Computed values

As₂C₄F₁₈N₂Zn [No. 14] by r²SCAN+rVV10 → effective mass of electrons along the crystallographic c axis 1.4 m₀, b-axis electron effective mass 1.5 m₀
C₄H₆S₄ [No. 14] by r²SCAN+rVV10 → electron effective mass m_e* at 7° from c 1.9 m₀, b-axis electron effective mass 3.1 m₀, effective electron mass at 7° to the a* axis 3.7 m₀
SrAgTaS4 [P21/m] by r²SCAN+rVV10 → b-axis electron effective mass 0.88 m₀, effective mass of electrons at an angle of 5° to the crystallographic a axis 1.7 m₀, electron effective mass at 5° from the normal to the ab plane 11 m₀
corundum-type Co₂O₃ by r²SCAN+U → ab-plane effective electron mass 2.9 m₀, effective mass of electrons along the crystallographic c axis 1.8 m₀
CdH₄O₄P₂ [No. 15] by r²SCAN+rVV10 → electron effective mass m_e* at 24° from c 1.1 m₀, effective electron mass at 12° to the [101] direction 2.5 m₀, b-axis electron effective mass 5.8 m₀
Cl₆InMgRb [No. 149] by r²SCAN+rVV10 → ab-plane effective electron mass 0.87 m₀, effective mass of electrons along the crystallographic c axis 0.91 m₀
InKO₆Te₂ [No. 62] by DFT (r2SCAN) → b-axis electron effective mass 1.7 m₀, effective mass of electrons along the crystallographic c axis 2.0 m₀, effective electron mass in the a direction 2.2 m₀
Ba₂GdO₆Ta [No. 12] by DFT (r2SCAN) → b-axis electron effective mass 0.47 m₀, electron effective mass m_e* at 2° from c 0.53 m₀, effective electron mass at 2° to the a* axis 2.7 m₀
NiRbS₃Th [No. 63] by r²SCAN+rVV10 → effective mass of electrons along the crystallographic c axis 5.1 m₀, b-axis electron effective mass 9.4 m₀
AgSSeY [No. 166] by DFT (r2SCAN) → ab-plane effective electron mass 0.40 m₀, effective mass of electrons along the crystallographic c axis 0.38 m₀
C₅H₁₂CdCl₃N [No. 9] by r²SCAN+rVV10 → effective electron mass at 13° to the [10−1] direction 0.61 m₀, effective electron mass at 19° to the [101] direction 0.79 m₀, b-axis electron effective mass 2.4 m₀
AsBaNbO₆ [No. 149] by DFT (r2SCAN) → ab-plane effective electron mass 0.60 m₀, effective mass of electrons along the crystallographic c axis 2.9 m₀
Ba₃F₁₂Y₂ [No. 127] by DFT (r2SCAN) → ab-plane effective electron mass 1.0 m₀, effective mass of electrons along the crystallographic c axis 1.7 m₀
K4CaCl6 [R-3c] by r²SCAN+rVV10 → ab-plane effective electron mass 0.48 m₀, effective mass of electrons along the crystallographic c axis 0.44 m₀
C32H20Cu2Mo4N4O17 [P-1] by r²SCAN+rVV10 → effective mass of electrons at an angle of 16° to the crystallographic a axis 49 m₀
Br₆Li₂SnV [No. 146] by r²SCAN+U+rVV10 → ab-plane effective electron mass 2.2 m₀, effective mass of electrons along the crystallographic c axis 3.1 m₀